Simulation summary

MgCdGe [F4̄3m], +1.5% uniaxial strain parallel to [111] by MS0 -> energy relative to the unstrained cell 0.852 meV/atom, uniaxial stress, positive in tension 0.943 GPa